formula & method & remark & adsorption energy from the free atom, once it has entered or rearranged the surface [eV] \\
\hline
one W adatom at the A step of Mg(0001), the step with a square microfacet & r²SCAN+rVV10 & this method missed its lab check on metal adatoms; one such structure, met by chance & -5.333 \\
Pt adatom on clean wz-ZnO(10-10), single-adatom limit & r²SCAN+rVV10 & this method missed its lab check on metal adatoms; one such structure, met by chance & -3.584 \\